formula, case, theory, remark, "d_Ge-I (new bond, product) [Å]"
Ge(111) with every top Ge atom bearing a single H, "etch step I(g) → I (on its neighbour Ge), with the surface's Ge-Ge parted (the first reaction of I• near the Ge-Ge back bond of (*Ge)GeI3; once the site has reacted with 2 HI), 1.25 nm² surface cell", r²SCAN+rVV10, its electronic state is in doubt, 2.60